Simulation summary

[GGA-PBEsol] cobalt aluminide (#166): a = 2.681 Å, unit cell dimension c = 11.51 Å
[r²SCAN] CaPbMo2O8 (#82), Cl at the O position (site 1 of 2), x_Cl = 6.25%: a = 5.436 Å, unit cell dimension c = 11.95 Å, average distance from the dopant site to its nearest neighbor = 2.407 Å, atomic volume change ΔΩ/Ω_0 = 5.072 %
[GGA-PBE] layered perovskite potassium tetrafluoronickelate(II), Mg at the Ni position, 1 of 4 replaced: a = 4.058 Å, unit cell dimension c = 13.27 Å, average distance from the dopant site to its 6 nearest neighbors = 2.015 Å, atomic volume change ΔΩ/Ω_0 = -0.129 %
[GGA-PBEsol] LiMg7 (#187), Cu at the Mg position (site 3 of 3), 1-in-21 doping, with +0.5% equibiaxial strain parallel to (0001): a = 6.373 Å, unit cell dimension c = 4.942 Å, average distance from the dopant site to its 12 nearest neighbors = 3.055 Å, atomic volume change ΔΩ/Ω_0 = -2.169 %
[r²SCAN] Cd2ZnS3 (#44), P at the S position (next to 2 Cd and 2 Zn), 1 of 15 replaced: a = 4.029 Å, lattice parameter b = 11.98 Å, unit cell dimension c = 5.800 Å, average distance from the dopant site to its 4 nearest neighbors = 2.459 Å, atomic volume change ΔΩ/Ω_0 = 0.235 %
[r²SCAN] In4GaAlSb6 (#6), Cd at the In position (site 3 of 4), 1 of 8 replaced: a = 7.866 Å, lattice parameter b = 4.518 Å, unit cell dimension c = 11.13 Å, average distance from the dopant site to its 4 nearest neighbors = 2.795 Å, atomic volume change ΔΩ/Ω_0 = -0.428 %
[GGA-PBEsol] cuprous chromite (#12), Ti at the Cr position, 1 of 8 replaced: a = 4.942 Å, lattice parameter b = 2.953 Å, unit cell dimension c = 5.989 Å, average distance from the dopant site to its 6 nearest neighbors = 2.004 Å, atomic volume change ΔΩ/Ω_0 = 0.531 %
[GGA-PBE] TaVP2 (#44): a = 3.229 Å, lattice parameter b = 3.289 Å, unit cell dimension c = 11.04 Å, density ρ = 8.326 g/cm³, avg. NN distance r_NN = 2.442 Å, shortest interatomic distance = 2.402 Å